| formula | symmetry | functional | result |
|---|---|---|---|
| ScPaF8 | P4/mcc, no. 124 | r2SCAN+rVV10 | crystal density 5.97 g/cm3; energy above the convex hull of competing phases -8 meV per atom; crystal binding energy relative to isolated atoms 5.93 eV atom⁻¹ |
| NaRuB2O6 | Pmn21, no. 31 | the learned potential PET-MAD, at its own relaxed structure and not DFT's | MLIP-relaxed volume 12.21 Å^3/atom; formation energy ΔE_f with structures relaxed and evaluated by a machine-learned interatomic potential -1.922 eV atom⁻¹; ML-potential decomposition energy (negative if stable, all structures relaxed with the same potential) 89 meV per atom |